Simulation summary

Q: What does HSE06 give for a neutral Se vacancy (site 1 of 3) in Cs2GeSe4 (P-1) (28-atom cell, from the pure elements) (remark: doubtful: it includes the strain energy of another functional's geometry)?
A: The E_f is 1.38 eV.

Task: estimate the optB88-vdW result for a neutral Cu antisite on the Y site in As2 Cu1 O2 Y2 Zn1 (#115) (supercell size: 32 atoms).
Answer: DOS near E_F (about ±0.4 eV) 0.336 states/eV per atom

Task: estimate the LDA result for Cu1 S8 W2 Zn1 (#5) (remark: doubtful: it includes the strain energy of another functional's geometry).
Answer: ΔE_mix vs. C2/c ZnWS₄ and C2/c CuWS₄ 7.527 meV atom⁻¹

Q: What does HSE06+D3 give for SrCdAsI (R-3m)?
A: The V/N is 32.7 Å^3/atom.

Task: estimate the HSE06 result for Ga-site Ge (site 2 of 2) in Al2 B3 Ga3 P8 (#16) (1 in every 6 substituted) (remark: doubtful: it includes the strain energy of another functional's geometry).
Answer: substitutional energy 1.76 eV

Q: What does LC-ωPBE give for Pb1 S1 Sn1 Te1 (#2) (remark: doubtful: the k-mesh, or the interpolation on it, may be too coarse)?
A: The theoretical maximum gap around the Fermi energy is 2.570 eV and the theoretical gap between the highest occupied and lowest unoccupied levels is 2.570 eV.

Task: estimate the PET-OMat-S (machine-learned potential) result for a neutral vacant Ni site in Co1 Fe4 Ni1 Pd2 (#123) (relative to the pure elements, supercell of 32 atoms).
Answer: E_f 1.74 eV

Task: estimate the HSE06 result for the (001) surface plane of foordite (SnNb₂O₆) (11.1-Å-thick slab).
Answer: electron affinity (EA) 3.98 eV